When ordered Sc0.25Al0.75N (Pm-3m) (pressure: 8 GPa) is calculated with PBE, the frequency of the lowest Γ-point optical mode (negative values denote imaginary frequencies) is 259.4 1/cm, the mean clamped-ion dielectric constant is 6.507, the long-wavelength refractive index n∞ averaged over polarisation directions is 2.551 and the linear birefringence (e-ray index minus o-ray index) is 0.000.
When 2H-WSe2 (P63/mmc) (+3% biaxial strain in the (0001) plane, other dimensions held) is calculated with PBE+D3(BJ), the frequency of the lowest Γ-point optical mode (negative values denote imaginary frequencies) is 22.69 1/cm.
When SnSi5 (Imm2) (-3% biaxial strain in the (001) plane, other dimensions held) is calculated with PBEsol, the frequency of the lowest Γ-point optical mode (negative values denote imaginary frequencies) is 66.90 1/cm.
We ran PBEsol on CdSn2SSe2 (P3m1) and found that its frequency of the lowest Γ-point optical mode (negative values denote imaginary frequencies) is 56.43 1/cm.
When AlBP2 (R3m) is calculated with PBEsol, the frequency of the lowest Γ-point optical mode (negative values denote imaginary frequencies) is 128.4 1/cm.
When Sr2CrPbO6 (Fm-3m) is calculated with SevenNet-0 (machine-learned potential), the frequency of the lowest Γ-point optical mode (negative values denote imaginary frequencies) is -177.7 1/cm.
When GaB5N3P3 (Amm2) is calculated with PET-OMat-S+D3(BJ) (machine-learned potential), the frequency of the lowest Γ-point optical mode (negative values denote imaginary frequencies) is -174.2 1/cm.
When Ta2Mo2Co11Ni (Amm2) is calculated with MACE-MPA-0 (machine-learned potential), the frequency of the lowest Γ-point optical mode (negative values denote imaginary frequencies) is 86.62 1/cm.
When YAu2Tl (Fm-3m) is calculated with AM05, the frequency of the lowest Γ-point optical mode (negative values denote imaginary frequencies) is 81.76 1/cm.
We ran LDA on cubic LaAlO3 (Pm-3m) (-3% uniaxial strain along [111]) and found that its frequency of the lowest Γ-point optical mode (negative values denote imaginary frequencies) is 161.3 1/cm.
We ran PET-MAD-S 1.6 (machine-learned potential) on ordered Sc0.5Ga0.5N (P-4m2) and found that its frequency of the lowest Γ-point optical mode (negative values denote imaginary frequencies) is 209.0 1/cm.
When ZnSiN2 (P3m1) (-0.5% uniaxial strain along [0001]) is calculated with PET-OMAD-S (machine-learned potential), the frequency of the lowest Γ-point optical mode (negative values denote imaginary frequencies) is 181.1 1/cm.
We ran PET-OMat-S (machine-learned potential) on TaCu2Al (P4mm) and found that its frequency of the lowest Γ-point optical mode (negative values denote imaginary frequencies) is 118.7 1/cm.
When B2NAs (P-4m2) is calculated with MACE-MPA-0 (machine-learned potential) (remark: doubtful: it relaxed to a cell whose proportions differ from the given one's by over 8%), the frequency of the lowest Γ-point optical mode (negative values denote imaginary frequencies) is 313.4 1/cm.
When Cd2AgAl (F-43m) is calculated with PBE, the frequency of the lowest Γ-point optical mode (negative values denote imaginary frequencies) is 65.19 1/cm.
We ran MACE-MPA-0 (machine-learned potential) on PbBiInTe4 (I-4m2) and found that its frequency of the lowest Γ-point optical mode (negative values denote imaginary frequencies) is -62.96 1/cm.
When SiGe (Ama2) (+0.8% uniaxial strain along [100]) is calculated with GFN1-xTB (tight binding), the frequency of the lowest Γ-point optical mode (negative values denote imaginary frequencies) is 59.24 1/cm.
When ScAlO3 (R3c) is calculated with SevenNet-0 (machine-learned potential), the frequency of the lowest Γ-point optical mode (negative values denote imaginary frequencies) is 227.4 1/cm.
We ran MACE-MPA-0 (machine-learned potential) on La3ScN (Pm-3m) and found that its frequency of the lowest Γ-point optical mode (negative values denote imaginary frequencies) is 56.08 1/cm.
We ran PW91 on hexagonal Na3Bi (P63/mmc) and found that its frequency of the lowest Γ-point optical mode (negative values denote imaginary frequencies) is -51.59 1/cm.
When α-NiS (P63/mmc) is calculated with r2SCAN, the frequency of the lowest Γ-point optical mode (negative values denote imaginary frequencies) is 99.67 1/cm.
When InGaAlP3 (P3m1) (-0.75% uniaxial strain along [1-100]) is calculated with PBE, the frequency of the lowest Γ-point optical mode (negative values denote imaginary frequencies) is 59.65 1/cm.
When ordered Ta0.5Nb0.5Ru (P4/mmm) (-3.6% equibiaxial strain in (001)) is calculated with PBE, the frequency of the lowest Γ-point optical mode (negative values denote imaginary frequencies) is 93.45 1/cm.
We ran MACE-MPA-0 (machine-learned potential) on CSiO4 (F-43m) and found that its frequency of the lowest Γ-point optical mode (negative values denote imaginary frequencies) is -201.7 1/cm.